Simulation summary

CoSiGe (P4/mbm) (1 + 1 superlattice) was studied in HSE06 (remark: doubtful: it includes the strain energy of another functional's geometry), where its ΔHf equals -0.01 eV/atom.
Within PBEsol, Zr2LaSi (Cmcm) is found to have a ΔHf of -0.45 eV/atom.
Within LDA, ordered HgGeSe0.5S0.5 (Pmm2) (superlattice with a 1 + 1 repeat) (remark: doubtful: it includes the strain energy of another functional's geometry) is found to have a ΔHf of -0.13 eV/atom.
Within HSE06, Ti3ScP2 (I4mm) is found to have a ΔHf of -1.18 eV/atom.
Ga2ZnV (I-4m2) was studied in PET-OMAD-S (machine-learned potential), where its ΔHf equals -0.16 eV/atom.
Within r2SCAN, Ga2AuCuTa8 (P42_12) (superlattice with a 2 + 2 repeat) is found to have a ΔHf of -0.13 eV/atom.
AlB2-type YB2 was studied in r2SCAN, where its ΔHf equals -0.64 eV/atom.
Within PBEsol, Sr2Zn2In4SnPb (P4mm) (1 + 1 superlattice) is found to have a ΔHf of -0.31 eV/atom.
Ni3Pt (P6_3/mmc) was studied in r2SCAN, where its ΔHf equals -0.06 eV/atom.
ordered Ba0.5Ca0.5Si2 (P6/mmm) (superlattice with a 2 + 2 repeat) was studied in optPBE-vdW, where its ΔHf equals -0.32 eV/atom.
Within MACE-MPA-0+D3(BJ) (machine-learned potential), ordered Sr0.5Ca0.5O (P-3m1) (superlattice with a 3 + 3 repeat) is found to have a ΔHf of -3.09 eV/atom.
Within mBEEF, NiIrSc2 (Fm-3m) (remark: doubtful: it includes the strain energy of another functional's geometry) is found to have a ΔHf of -0.80 eV/atom.